Computed values

Crystal; Case; Method; Remark; Average Mo-Ru bonding distance, added atoms to substrate atoms [Å]
bcc Mo(110) under a thin melt-quenched Ru layer; 28 atoms/nm² layer, averaged over 2 samples, 112 Å² surface cell; r²SCAN; "a learned potential made the layer; the samples are probably one ordered structure"; 2.87